DFT results

compound & system & functional & remark & E_ads − E_ads(clean surface), positive if weaker [eV] \\
\hline
SiH3 adsorbed on Rh(211) precovered with 5.6 Cl per nm² & 1.07 nm² cell & RPBE//rev-vdW-DF2 & the same calculation in rev-vdW-DF2 missed its lab check on clean surfaces; an adsorbed state may be short-lived; a bond is so stretched that an adsorbate may be little more than its pieces & 0.79 \\